formula & space group & functional & mixing enthalpy with respect to Cm Al$_3$BAs$_4$ and Cm Al$_3$BP$_4$ [meV per atom] \\
\hline
Al$_3$As$_2$BP$_2$ & No. 8 & rev-vdW-DF2 & -6.426 \\